Crystal & Case & Method & Remark & Quadrupole coupling C_Q of ¹⁷O [MHz] & Field-gradient asymmetry η \\
\hline
amorphous InGaZnO4 with a low mass density of 5.24 g cm⁻³ & O atom (bonded to 2 Ga and 1 Zn; 2.99 Å from the defect) at an O vacancy (charge 0; the missing O was bonded to 2 In and 2 Zn; nearest metals In at 1.7 Å, Zn at 1.9 Å, In at 2.1 Å, Zn at 2.1 Å and Ga at 3.4 Å) & r2SCAN meta-GGA & such values missed their lab check; a learned potential made the glass & 3.96 & 0.73 \\